Relaxed structures from a DFT study of the aqueous equilibrium [V(H2O)6]³⁺ + C4H4O6²⁻ ⇌ [V(C4H4O6)(H2O)4]⁺ + 2 H2O; ligand, in any protonation state: L-tartrate

They can include metastable forms and fragments. Learned potentials proposed many of the starting structures.

A dissolved species (4 C, 12 H, 10 O and 1 V atoms, charge +1, triplet), relaxed in B3LYP-D4 in a continuum of water:
27
pbc="F F F"
V -0.579 -1.23 0.163
O -1.631 0.151 1.187
C -1.549 1.349 0.713
O -2.099 2.341 1.197
C -0.675 1.46 -0.555
O -0.274 0.179 -0.976
C 0.545 2.354 -0.276
O 1.317 1.842 0.807
C 1.417 2.443 -1.532
O 0.995 2.852 -2.595
O 2.673 2.047 -1.387
H -1.273 1.952 -1.341
H 0.193 3.372 -0.051
O -0.864 -2.823 1.525
O 0.475 -2.6 -1.048
O -2.328 -1.87 -0.726
O 1.053 -0.782 1.351
H 1.284 0.179 1.265
H 0.977 -2.226 -1.792
H -0.659 -2.678 2.464
H -2.45 -2.812 -0.935
H 1.419 2.513 1.5
H 1.866 -1.286 1.181
H -3.173 -1.543 -0.376
H 1.072 -3.233 -0.615
H -0.541 -3.713 1.307
H 2.807 1.765 -0.456

A dissolved species (4 C, 12 H, 10 O and 1 V atoms, charge +1, triplet), relaxed in B3LYP-D4 in a continuum of water:
27
pbc="F F F"
V 0.694 -0.774 -1.372
O 1.89 -0.437 0.222
C 1.451 -0.092 1.379
O 2.145 0.217 2.348
C -0.084 -0.08 1.502
O -0.635 -0.586 0.277
C -0.593 1.342 1.763
O -0.042 2.209 0.797
C -2.123 1.388 1.743
O -2.766 2.076 0.979
O -2.655 0.6 2.67
H -0.378 -0.73 2.335
H -0.269 1.626 2.779
O 1.151 -2.813 -1.076
O -0.717 -1.344 -2.405
O 2.245 -0.723 -2.691
O 0.43 1.265 -1.684
H -1.206 -1.355 0.438
H -0.28 3.13 0.988
H -3.63 0.652 2.639
H 1.534 -3.055 -0.217
H 0.431 -3.445 -1.24
H -1.455 -0.722 -2.515
H 2.27 -0.066 -3.407
H 2.627 -1.548 -3.037
H 0.183 1.747 -0.852
H -0.218 1.519 -2.361

A dissolved species (4 C, 14 H, 11 O and 1 V atoms, charge +1, triplet), relaxed in B3LYP-D4 in a continuum of water:
30
pbc="F F F"
V 1.778 0.937 0.436
O 1.262 -0.079 -1.123
C 0.631 -1.143 -1.487
O 1.171 -2.211 -1.768
C -0.902 -1.047 -1.586
O -1.312 0.308 -1.525
C -1.551 -1.889 -0.458
O -1.364 -1.315 0.818
C -3.019 -2.182 -0.783
O -3.869 -1.757 0.142
O -3.351 -2.757 -1.8
H -1.183 -1.495 -2.551
H -1.055 -2.871 -0.447
O 1.117 -0.631 1.656
O 2.434 2.504 -0.827
O 3.547 0.516 0.726
O -0.174 1.823 0.356
O 1.792 2.204 2.144
H -0.719 1.326 -0.31
H 1.422 3.096 2.035
H 1.808 3.231 -0.982
H 3.715 -0.219 1.338
H 1.12 -0.461 2.611
H -2.196 0.419 -1.909
H -1.789 -0.441 0.853
H -0.685 1.821 1.181
H 0.208 -0.958 1.427
H 2.673 2.328 2.533
H -4.784 -1.98 -0.119
H 3.275 2.924 -0.581

A dissolved species (4 C, 10 H, 9 O and 1 V atoms, charge +1, triplet), relaxed in B3LYP-D4 in a continuum of water:
24
pbc="F F F"
V 0.467 -0.101 0.971
O -1.904 -2.278 -1.357
C -1.048 -1.545 -0.888
O -0.659 -1.562 0.361
C -0.342 -0.471 -1.733
O 0.888 -0.124 -1.07
C -1.148 0.837 -1.854
O -2.24 0.637 -2.714
C -1.603 1.449 -0.513
O -0.857 1.265 0.529
O -2.633 2.12 -0.504
H -0.132 -0.852 -2.74
H -0.44 1.577 -2.277
O 2.05 1.135 1.191
O 1.788 -1.618 1.597
O -0.146 -0.028 2.913
H 1.61 -0.718 -1.343
H -2.943 1.248 -2.43
H 2.789 0.964 1.799
H 2.387 1.668 0.45
H 1.589 -2.515 1.28
H 2.741 -1.484 1.456
H -0.636 0.745 3.242
H 0.42 -0.35 3.634

A dissolved species with 12 outer waters (4 C, 36 H, 22 O and 1 V atoms, charge +1, triplet), relaxed in B3LYP-D4 in a continuum of water:
63
pbc="F F F"
V -0.567 -0.676 -0.445
O -2.043 0.536 0.275
C -2.228 1.62 -0.395
O -3.086 2.472 -0.131
C -1.251 1.812 -1.566
O -0.519 0.633 -1.773
C -0.321 3.005 -1.255
O 0.376 2.845 -0.034
C 0.701 3.173 -2.381
O 0.405 3.258 -3.553
O 1.967 3.227 -1.973
H -1.835 2.07 -2.467
H -0.928 3.925 -1.235
O -0.483 -2.062 1.11
O 0.995 -1.799 -1.338
O -1.95 -1.883 -1.313
O 0.783 0.336 0.753
H 0.76 1.304 0.525
H 1.221 -1.399 -2.225
H -0.312 -1.774 2.034
H -1.564 -2.761 -1.584
H -0.024 3.413 0.695
H 1.712 -0.017 0.618
H -2.763 -2.099 -0.774
H 1.813 -1.701 -0.785
H -0.945 -2.941 1.103
H 1.966 3.143 -0.991
O -3.928 -2.639 0.315
H -3.984 -1.922 1.003
H -4.831 -2.797 0.004
O -3.802 -0.563 2.043
H -3.305 -0.801 2.84
H -3.158 -0.071 1.477
O 1.309 -0.348 -3.566
H 0.636 0.207 -3.111
H 2.152 0.145 -3.456
O -3.045 3.083 2.547
H -3.205 2.774 1.625
H -2.969 2.27 3.07
O 2.974 -1.051 0.344
H 3.156 -1.443 1.231
H 3.81 -0.667 -0.022
O 5.099 0.058 -0.937
H 4.634 0.489 -1.694
H 5.544 0.781 -0.469
O -1.847 -4.347 0.856
H -1.955 -4.965 1.595
H -2.723 -3.912 0.724
O -0.678 4.293 1.877
H -0.088 4.37 2.642
H -1.5 3.854 2.216
O 2.981 -2.079 2.891
H 3.664 -1.78 3.511
H 2.158 -1.622 3.175
O 3.645 1.133 -3.038
H 3.193 1.947 -2.741
H 4.169 1.4 -3.81
O 0.531 -0.789 3.284
H 0.136 -0.373 4.066
H 0.6 -0.089 2.6
O -0.583 -4.165 -1.677
H -0.865 -4.451 -0.784
H 0.195 -3.591 -1.525
